Computed values

trigonal VW3S4Se4 (No. 156), Va_W^{0} center (next to 6 Se), supercell of 36 atoms; DFT (LDA); density of states N(E) averaged over approximately EF ± 0.4 eV 0.410 states/eV per atom; spin polarisation of the electronic states near the Fermi level -4.96 %; M_tot per cell 2 Bohr magnetons; maximum atom-resolved spin moment 0.676 Bohr magnetons
Ta3Nb5P8 (Cm), Bi substituting for P (site 4 of 8), 1 in 16; mBEEF; density of states N(E) averaged over approximately EF ± 0.4 eV 0.229 states/eV per atom
triclinic Pd4Zr2HfAs4 (No. 1), Pd_Zr^{0} center (5-fold site), supercell of 33 atoms; hybrid DFT (HSE06); density of states N(E) averaged over approximately EF ± 0.4 eV 0.250 states/eV per atom
ScHf3Ir12 (P4/mmm), neutral Ir vacancy (site 1 of 5), 32-atom cell; r2SCAN+D3(BJ)-ATM; density of states N(E) averaged over approximately EF ± 0.4 eV 0.774 states/eV per atom
tetragonal Ta5Ba2O9 (No. 123); TM; density of states N(E) averaged over approximately EF ± 0.4 eV 0.153 states/eV per atom
BaSr3Cu2 (C2/m); DFT-PBEsol; density of states N(E) averaged over approximately EF ± 0.4 eV 0.879 states/eV per atom
orthorhombic Sn4PdRhCa2 (No. 38); BEEF-vdW; density of states N(E) averaged over approximately EF ± 0.4 eV 0.383 states/eV per atom
Li2BaMg2Si2 (R-3m), Au substituting for Li, 1 in 14; BLYP; density of states N(E) averaged over approximately EF ± 0.4 eV 0.166 states/eV per atom